Calculated properties

We ran TASK on r2SCAN geometries on crystalline GaAs (F-43m) containing 6.25 Sc_Ga impurities per hundred Ga sites (1.4×10²¹ cm⁻³) (neutral dopants in a periodic supercell, undoped r2SCAN lattice parameters, without SOC) (remark: not checked against measurements) and found that its shift of the valence band edge on doping (aligned at the host's cores) is -0.141 eV, its spectral weight kept by the valence band edge is 93 %, its share of the valence band edge on Sc is 6.8 %, its shift of the conduction band edge on doping (aligned at the host's cores) is 0.157 eV, its spectral weight kept by the conduction band edge is 86 % and its share of the conduction band edge on Sc is 0.2 %. When Pb-doped Si3Ge (P-4m2, 1.5×10²¹ cm⁻³, 12.5% of Ge sites substituted) (chemically ordered alloy, periodic neutral impurities, r2SCAN lattice of the undoped host, spin-orbit coupling neglected) is calculated with HSE06 on r2SCAN geometries (remark: not checked against measurements), the shift of the valence band edge on doping (aligned at the host's cores) is 0.106 eV, the spectral weight kept by the valence band edge is 94 %, the share of the valence band edge on Pb is 7.8 %, the shift of the conduction band edge on doping (aligned at the host's cores) is -0.111 eV, the spectral weight kept by the conduction band edge is 92 % and the share of the conduction band edge on Pb is 9.9 %.